Computed values

Q: What does PET-OMat-S (machine-learned potential) give for CeLaNi2O6 [R32, No. 155]?
A: The frequency of the highest optical mode at Γ in the computed cell is 541.7 cm^-1.

Q: What does DFT-r2SCAN give for CGeSi2 [Fmm2, No. 42] (ε_[001] = -1.6%, uniaxial)?
A: The average volume per atom is 16.2 Å³/atom.

Task: estimate the PET-OMAD-S+D3(BJ) (machine-learned potential) result for Ca2AsPS6 [R3].
Answer: Hill shear modulus 16.77 GPa, aggregate Young's modulus Y (VRH) 42.65 GPa, frequency of the highest optical mode at Γ in the computed cell 572.4 cm^-1, excess enthalpy over a mechanical mixture of R-3 CaPS3 and R-3 CaAsS3 3.482 meV/atom and ν_H 0.272

Task: estimate the DFT-PBEsol result for BaBi2OSr3 [Immm, No. 71].
Answer: electron effective mass m* 0.19 m_e

Task: estimate the HISS result for BiBr6CsSr [P312, No. 149] ((11-20) in-plane biaxial strain of -1.6%).
Answer: theoretical energy gap 4.78 eV

Q: What does optB88-vdW give for AlAs4Ga4InP2 [C222, No. 21]?
A: The average volume per atom is 23.5 Å³/atom.

Task: estimate the DFT-r2SCAN result for Cs2O2S2W [C2/c, No. 15] ((001) in-plane biaxial strain of -2.25%).
Answer: theoretical E_g^dir 3.169 eV

Q: What does DFT-HSE06 give for AlHfIrMg [F-43m, No. 216]?
A: The frequency of the highest optical mode at Γ in the computed cell is 370.8 cm^-1.

Task: estimate the PBEsol on HSE06 bands + SOC result for MgO2Zn [P-4m2, No. 115] (at a pressure of 10 GPa).
Answer: isotropic average of the electron mobility at T = 300 K 175.8 cm² V⁻¹ s⁻¹, electron mobility perpendicular to the c axis at 300 K 178.6 cm² V⁻¹ s⁻¹ and 300 K electron mobility along the crystallographic c-axis 170.3 cm² V⁻¹ s⁻¹

Q: What does DFT-PBEsol give for HfZrO4 (HZO) [I-4m2, No. 119] ((001) in-plane biaxial strain of -1.5%)?
A: The energy relative to the unstrained structure is 5.614 meV/atom and the mean in-plane stress σ_∥ (positive = tensile) is -4.110 GPa.

Task: estimate the DFT-HSE06 result for GaGeKS2Se2 [C2, No. 5].
Answer: electron effective mass m* 0.44 m_e

Q: What does DFT-PBEsol give for CsGaTe2 [C2, No. 5]?
A: The electron effective mass m* is 1.02 m_e.